Within r2SCAN+U, orthorhombic Mg$_{14}$CoFeO$_{16}$ (Pmmm) is found to have a calculated band gap of 2.50 eV.
monoclinic Y$_{2}$CrNiSi$_{2}$C (Cm) was studied in HSE06, where its calculated band gap equals 0.00 eV.
Within HSE06, orthorhombic Na$_{4}$CoAuO$_{5}$ (Cmcm) is found to have a calculated band gap of 3.86 eV.
Within HSE06, RbNpVCl6 (P-31c) is found to have a calculated band gap of 3.78 eV.